Simulation summary

1. CsCl-type MnNi, +2% isotropic strain within the (001) plane: PET-OMat-S (machine-learned potential) energy relative to the unstrained cell 3.669 meV/atom, mean in-plane stress, positive in tension 2.625 GPa
2. GeO₄Zr [#119], +4.5% isotropic strain within the (110) plane: PBE energy relative to the unstrained cell 31.36 meV/atom, mean in-plane stress, positive in tension 8.412 GPa
3. BaK₂MgO₈P₂ [#164], biaxially strained by -1.5% in the (0001) plane, cell otherwise fixed: PET-OMat-S+D3(BJ) (machine-learned potential) energy relative to the unstrained cell 4.510 meV/atom, mean in-plane stress, positive in tension -3.752 GPa
4. Pd4AuAgSn4 [Pm], +3% shear strain between [100] and [010]: MACE-MPA-0 (machine-learned potential) energy relative to the unstrained cell 0.959 meV/atom, shear stress 0.513 GPa
5. BiCu₂Sb [#187], -1% isotropic strain within the (0001) plane: PET-OMAD-S (machine-learned potential) energy relative to the unstrained cell 1.618 meV/atom, mean in-plane stress, positive in tension -1.310 GPa
6. AlTaO4 [Cmmm], +1% biaxial strain in the (100) plane: PBE energy relative to the unstrained cell 3.358 meV/atom, mean in-plane stress, positive in tension 5.374 GPa
7. AlO₃Sc [#155], -1% axial strain in the [0001] direction: rigid-ion Morse (force field) energy relative to the unstrained cell 0.919 meV/atom, uniaxial stress, positive in tension -2.910 GPa
8. Cu2ZnO4 [I41/amd], -1.5% biaxial strain in the (100) plane: MACE-MPA-0+D3(BJ) (machine-learned potential) energy relative to the unstrained cell 2.616 meV/atom, mean in-plane stress, positive in tension -2.446 GPa